Calculated properties

* amorphous InGaZnO_x (In/Ga/Zn molar ratio 3/1/2), In atom (bonded to 5 O; 3.01 Å from the defect) at interstitial H (charge -1; as a hydroxyl; nearest metals In at 2.6 Å, In at 2.7 Å, In at 3.0 Å, In at 3.0 Å and In at 3.1 Å): HSE06 on r2SCAN geometries (remark: such values missed their lab check, which had only other elements; a learned potential made the glass; the structure isn't a minimum in HSE06; it may ionize in a larger cell; metals trap two of the electrons, and in HSE06 such forms are almost never as stable as charge +1; includes a lasting rearrangement of the glass) ¹¹⁵In nuclear quadrupole coupling constant (C_Q) 188 MHz